First-principles data

At the r2SCAN+rVV10 level, a neutral Ge vacancy in CaCl2-type GeO2 (space group Pnnm) (under -1% of biaxial strain in the (100) plane, 24-atom cell, Ge-rich) (remark: doubtful: it includes the strain energy of another functional's geometry) shows a defect formation energy of 12.49 eV.
According to GFN1-xTB (tight binding), As3Ga4Sb (space group P-43m, No. 215) has a bulk modulus of 57 GPa.